DFT results

* C<sub>13</sub>H<sub>10</sub>CrO<sub>5</sub>S in P-1: r2SCAN+rVV10 electron density of states mass 8.7 m_e, effective density of conduction states at 300 K 6.4e+20 per cm³, distance to the next conduction band 0.15 eV, hole density of states mass 20 m_e, effective density of valence states at 300 K 2.2e+21 per cm³, distance to the next valence band 0.03 eV
* FrMgBr<sub>3</sub> in P6<sub>3</sub>/mmc: r2SCAN+rVV10 electron density of states mass 0.29 m_e, effective density of conduction states at 300 K 3.8e+18 per cm³, distance to the next conduction band 1.10 eV, hole mass 1.8 m_e, hole density of states mass 1.6 m_e, effective density of valence states at 300 K 5.1e+19 per cm³
* Ba<sub>2</sub>Mn(AsO<sub>4</sub>)<sub>2</sub> in P-1: r2SCAN+U electron density of states mass 0.48 m_e, effective density of conduction states at 300 K 8.3e+18 per cm³, distance to the next conduction band of its spin 1.12 eV, hole mass 34 m_e, hole density of states mass 17 m_e, effective density of valence states at 300 K 1.7e+21 per cm³
* C<sub>6</sub>H<sub>8</sub>Cl<sub>2</sub>CuN<sub>4</sub> in P-1: r2SCAN+rVV10 electron density of states mass 7.7 m_e, effective density of conduction states at 300 K 5.4e+20 per cm³, distance to the next conduction band of its spin 0.00 eV, distance to the conduction bottom of the other spin 2.87 eV, hole mass 3.0 m_e, hole density of states mass 5.0 m_e
* AlSCl in C2/m: r2SCAN+rVV10 electron density of states mass 1.8 m_e, effective density of conduction states at 300 K 6.2e+19 per cm³, distance to the next conduction band 0.62 eV, hole mass 1.7 m_e, hole density of states mass 3.1 m_e, effective density of valence states at 300 K 1.4e+20 per cm³
* half-Heusler ZrCoSb: r²SCAN electron density of states mass 3.9 m_e, effective density of conduction states at 300 K 1.9e+20 per cm³, distance to the next conduction band 0.81 eV, hole mass 1.3 m_e, hole density of states mass 5.4 m_e, effective density of valence states at 300 K 3.2e+20 per cm³
* AgPbInF<sub>6</sub> in P4<sub>2</sub>nm: r²SCAN electron density of states mass 1.1 m_e, effective density of conduction states at 300 K 3e+19 per cm³, distance to the next conduction band 0.16 eV, hole mass 7.5 m_e, hole density of states mass 21 m_e, effective density of valence states at 300 K 2.4e+21 per cm³
* NaInCl<sub>3</sub> in R3: r2SCAN+rVV10 electron density of states mass 4.2 m_e, effective density of conduction states at 300 K 2.2e+20 per cm³, distance to the next conduction band 1.41 eV, hole mass 3.9 m_e, hole density of states mass 10 m_e, effective density of valence states at 300 K 8.3e+20 per cm³